Calculated properties

tetragonal YRu<sub>2</sub>Ga<sub>2</sub>B in P4/mmm, #123 by LDA -> calculated energy gap 0.0 eV
tetragonal ScAl<sub>2</sub>N<sub>3</sub> in I-4m2, #119 by r²SCAN -> frequency of the lowest Γ-point optical mode (negative values denote imaginary frequencies) 218.6 cm-1, directionally averaged lattice thermal conductivity κ<sub>L</sub> at room temperature 97.81 W/m·K, κ<sub>ph</sub>(300 K) perpendicular to the c axis 121.4 W/m·K, mean phonon thermal conductivity κ<sub>ph</sub> at room temperature, excluding phonon-isotope scattering 97.89 W/m·K